First-principles data

Calculations on a (010) slab of AuIn4IrSr2 (Amm2) (4.5 Å film) with LDA (remark: doubtful: it includes the strain energy of another functional's geometry) yield a surface energy σ of 1.12 J/m^2. Calculations on a (0001) slab of Mo2TaTi2 (R-3m) (13.9 Å film) with LDA yield a surface energy σ of 2.61 J/m^2. With HSE06, we obtain for a (010) slab of Bi2LaSb2 (Cmcm) (13.7 Å film) (remark: doubtful: it includes the strain energy of another functional's geometry) a surface energy σ of 0.30 J/m^2. With rev-vdW-DF2, we obtain for a (001) slab of Ga2SrZn (Cmcm) (13.4 Å film) (remark: doubtful: it includes the strain energy of another functional's geometry) a surface energy σ of 0.55 J/m^2. Calculations on a (100) slab of GeNbTi (P4/nmm) (10.8 Å film) with PET-OMat-S (machine-learned potential) yield a surface energy σ of 2.00 J/m^2. With HISS, we obtain for the (0001) surface of Mg3YCu3 (P63/m) (4.4 Å film) (remark: doubtful: it includes the strain energy of another functional's geometry) a surface energy σ of 1.05 J/m^2. With r2SCAN, we obtain for a (10-10) slab of CuMg3Si2Y3 (P-62m) (6.2 Å film) a surface energy σ of 1.38 J/m^2. With HSE06, we obtain for the (100) surface of ScMnPt2 (I4/mmm) (6.1 Å film) (remark: doubtful: it includes the strain energy of another functional's geometry) a surface energy σ of 1.59 J/m^2.